DFT results

MgCl2(10-14), reaction Mg(OCH3)* + Cl* + CH3OH(g) → Mg(OCH3)2* + HCl(g) at a top Mg atom (originally bonded to 5 Cl), 1.56 nm² cell / ωB97M-V//r²SCAN+rVV10 (remark: not checked against measurements) / reaction energy ΔE for taking up the ligand: 0.24 eV
amorphous Al2O3 with 7.2 F/nm², reaction AlH* + F* + H2(g) → AlH2* + HF(g) at a top Al atom (originally bonded to 2 O and 2 F), surface area of 1.11 nm² per cell / r²SCAN+rVV10 (remark: not checked against measurements; a state may be metastable; one patch of a glass that a learned potential made; the surface is metastable, as it has a lower form) / reaction energy ΔE for taking up the ligand: 2.22 eV
unmodified β-Ga2O3(010) surface, reaction GaCl3(CO)* + CO(g) → GaCl3(CO)2* at a top Ga atom (originally bonded to 3 O), surface area of 1.37 nm² per cell / ωB97M-V//r²SCAN+rVV10 (remark: not checked against measurements; a state may be metastable; the surface is metastable, as it has a lower form) / reaction energy ΔE for taking up the ligand: -0.32 eV
fluorinated (-111) facet of m-ZrO2 carrying 18.0 F per square nanometre, reaction Zr(Me2amd)* + F* + H(Me2amd)(g) → Zr(Me2amd)2* + HF(g) (Me2amd = N,N'-dimethylacetamidinate) at a top Zr atom (originally bonded to already come out onto the surface, 6.4 Å from its site, and has 6 F), for a reconstructed variant of the surface, lateral cell area 1.33 nm² / rev-vdW-DF2//r²SCAN+rVV10 (remark: not checked against measurements; includes a rearrangement of the surface; the surface has many rebuilt forms, and lower ones may exist; the surface is metastable, as it has a lower form) / reaction energy ΔE for taking up the ligand: -0.14 eV
fluorinated ZnO(10-10) in the wurtzite structure, 11.9×10¹⁴ F/cm², reaction Zn* + F* + SiBr4(g) → ZnBr* + SiFBr3(g) at a top Zn atom (originally bonded to 4 F and 1 O), surface area of 1.34 nm² per cell / rev-vdW-DF2//r²SCAN+rVV10 (remark: not checked against measurements; the surface is metastable, as it has a lower form) / reaction energy ΔE for taking up the ligand: -1.20 eV
LaCl3(10-10) facet, reaction La* + pyridine(g) → La(py)* (py = pyridine) at a top La atom (originally bonded to 8 Cl), surface area of 1.96 nm² per cell / ωB97M-V//r²SCAN+rVV10 (remark: not checked against measurements) / reaction energy ΔE for taking up the ligand: -1.37 eV
amorphous HfO2 with 6.7 F/nm², reaction Hf(acac)* + F* + Sn(acac)2(g) → Hf(acac)2* + SnF(acac)(g) at a top Hf atom (originally bonded to 5 F and 1 O), surface area of 1.19 nm² per cell / r²SCAN+rVV10 (remark: not checked against measurements; a state may be metastable; crowded by its periodic images; one patch of a glass that a learned potential made; the surface is metastable, as it has a lower form) / reaction energy ΔE for taking up the ligand: -0.35 eV
Ir(111) (one adatom), reaction IrCl2(CO)2* + CO(g) → IrCl2(CO)3* at the added Ir atom (originally bonded to 3 Ir), surface area of 1.59 nm² per cell / RPBE//r²SCAN+rVV10 (remark: not checked against measurements; a state may be metastable) / reaction energy ΔE for taking up the ligand: -0.66 eV
SnF4(001) facet, reaction SnCl* + F* + SiCl4(g) → SnCl2* + SiFCl3(g) at a top Sn atom (originally bonded to 6 F), surface area of 1.65 nm² per cell / HSE06-D3(BJ)//r²SCAN+rVV10 (remark: not checked against measurements; a state may be metastable) / reaction energy ΔE for taking up the ligand: -0.18 eV
ZnF2(110) facet, reaction Zn* + F* + H(Me2amd)(g) → Zn(Me2amd)* + HF(g) (Me2amd = N,N'-dimethylacetamidinate) at a top Zn atom (originally bonded to 5 F), surface area of 1.65 nm² per cell / HSE06-D3(BJ)//r²SCAN+rVV10 (remark: not checked against measurements) / reaction energy ΔE for taking up the ligand: -0.20 eV
β-ZrF4(-111) slab, reaction Zr* + F* + CH3OH(g) → Zr(OCH3)* + HF(g) at a top Zr atom (originally bonded to 6 F), surface area of 1.80 nm² per cell / rev-vdW-DF2//r²SCAN+rVV10 (remark: not checked against measurements) / reaction energy ΔE for taking up the ligand: 0.06 eV
NiCl2(10-14), reaction Ni(hfac)* + Cl* + Hhfac(g) → Ni(hfac)2* + HCl(g) at a top Ni atom (originally bonded to 5 Cl), 1.44 nm² cell / r²SCAN+rVV10 (remark: not checked against measurements; crowded by its periodic images) / reaction energy ΔE for taking up the ligand: 0.05 eV
clean MnO(100), reaction Mn(acac)* + Hacac(g) → Mn(acac)2* + H* (on O) at a top Mn atom (originally bonded to 5 O), surface area of 1.35 nm² per cell / HSE06-D3(BJ)//r²SCAN+rVV10 (remark: not checked against measurements; a state may be metastable; a structure isn't fully relaxed) / reaction energy ΔE for taking up the ligand: -1.65 eV
β-ZrF4(100) slab, reaction ZrCl3* + F* + SiCl4(g) → ZrCl4* + SiFCl3(g) at a top Zr atom (originally bonded to 6 F), surface area of 1.54 nm² per cell / rev-vdW-DF2//r²SCAN+rVV10 (remark: not checked against measurements; a state may be metastable) / reaction energy ΔE for taking up the ligand: 0.28 eV
defective α-AlF3(01-12) surface with one AlF3 added as an ad-unit, reaction Al* + F* + Ga(NMe2)3(g) → Al(NMe2)* + GaF(NMe2)2(g) at the added Al atom (originally bonded to 5 F), surface area of 1.92 nm² per cell / ωB97M-V//r²SCAN+rVV10 (remark: not checked against measurements) / reaction energy ΔE for taking up the ligand: -0.42 eV
Rh(111) (one adatom), reaction Rh(acac)* + Hacac(g) → Rh(acac)2* + 0.5 H2(g) at the added Rh atom (originally bonded to 3 Rh), surface area of 1.55 nm² per cell / r²SCAN+rVV10 (remark: not checked against measurements; its electronic state is in doubt; r2SCAN+rVV10's magnetism here may be an artefact) / reaction energy ΔE for taking up the ligand: -2.38 eV
LaF3(0001), reaction LaI2* + F* + HI(g) → LaI3* + HF(g) at a top La atom (originally bonded to 9 F), 1.33 nm² cell / ωB97M-V//r²SCAN+rVV10 (remark: not checked against measurements) / reaction energy ΔE for taking up the ligand: -0.16 eV
HfF4(100), reaction Hf* + F* + CH3COOH(g) → Hf(CH3COO)* + HF(g) at a top Hf atom (originally bonded to 6 F), 1.52 nm² cell / RPBE//r²SCAN+rVV10 (remark: not checked against measurements) / reaction energy ΔE for taking up the ligand: 0.11 eV
clean h-La2O3(0001), reaction La* + CH3OH(g) → La(OCH3)* + H* (on O) at a top La atom (originally bonded to 6 O), surface area of 1.20 nm² per cell / ωB97M-V//r²SCAN+rVV10 (remark: not checked against measurements) / reaction energy ΔE for taking up the ligand: -1.02 eV
YF3(010) facet, reaction Y(CH3)2* + F* + Al(CH3)3(g) → Y(CH3)3* + AlF(CH3)2(g) at a top Y atom (originally bonded to 8 F), surface area of 1.66 nm² per cell / rev-vdW-DF2//r²SCAN+rVV10 (remark: not checked against measurements) / reaction energy ΔE for taking up the ligand: 1.68 eV
CaF2(111), reaction Ca* + NH3(g) → Ca(NH3)* at a top Ca atom (originally bonded to 7 F), 1.52 nm² cell / ωB97M-V//r²SCAN+rVV10 (remark: not checked against measurements) / reaction energy ΔE for taking up the ligand: -0.61 eV
fluorinated (-111) facet of m-ZrO2 carrying 18.0 F per square nanometre, reaction Zr* + F* + H2(g) → ZrH* + HF(g) at a top Zr atom (originally bonded to already come out onto the surface, 6.4 Å from its site, and has 6 F), for a reconstructed variant of the surface, lateral cell area 1.33 nm² / ωB97M-V//r²SCAN+rVV10 (remark: not checked against measurements; includes a rearrangement of the surface; the surface has many rebuilt forms, and lower ones may exist; the surface is metastable, as it has a lower form) / reaction energy ΔE for taking up the ligand: 2.04 eV
CuCl(110) facet, reaction Cu* + Cl* + CH3COOH(g) → Cu(CH3COO)* + HCl(g) at a top Cu atom (originally bonded to 3 Cl), surface area of 1.60 nm² per cell / rev-vdW-DF2//r²SCAN+rVV10 (remark: not checked against measurements; the whole slab distorted, so it may not be the real surface) / reaction energy ΔE for taking up the ligand: 0.52 eV
fluorinated bixbyite Y2O3(111) with 3.1 F/nm², reaction Y* + F* + SiCl4(g) → YCl* + SiFCl3(g) at a top Y atom (originally bonded to 3 O and 3 F), surface area of 1.94 nm² per cell / r²SCAN+rVV10 (remark: not checked against measurements) / reaction energy ΔE for taking up the ligand: -0.55 eV